Crystal & Case & Theory & Remark & Core-level C 1s binding energy (from the vacuum level of the adsorbate-free surface, calibrated to one measured line) [eV] \\
\hline
α-cristobalite SiO$_{2}$(101) slab with single (Q3) silanols at a coverage of 4.9 nm⁻² & C atom (in C8H13HfO; bonded to 3 H and C) of the adsorbed product of the step O-H* + Hf(MeCp)2Me(OMe) → O-Hf(MeCp)Me(OMe)* + MeCpH, adsorbed at an areal density of 0.61/nm² & PBEsol ΔSCF on r²SCAN+rVV10 geometries & its lab check passed, but had no case like this; the product may have lower forms & 290.80 \\